At the DFT (PBEsol) level, C on B's site next to a vacancy of N in h-BN (P63/mmc) (at the measured lattice, charge 0, Cs symmetry, atom: the defect's C, with 2 N as neighbours) shows an Einstein wavenumber ν̃_E in the stiffest direction with the remaining atoms held fixed of 988 cm-1. According to r2SCAN meta-GGA, the carbon–oxygen complex (C_Si–O_C) in zincblende silicon carbide (3C polytype, charge +1, C3v symmetry, atom: the defect's C, with 3 C as neighbours) has an Einstein wavenumber ν̃_E in the stiffest direction with the remaining atoms held fixed of 788 cm-1, a single-atom vibrational frequency along the axis of intermediate stiffness with all other atoms frozen of 781 cm-1 and an Einstein wavenumber along the softest principal axis (all other atoms fixed) of 496 cm-1.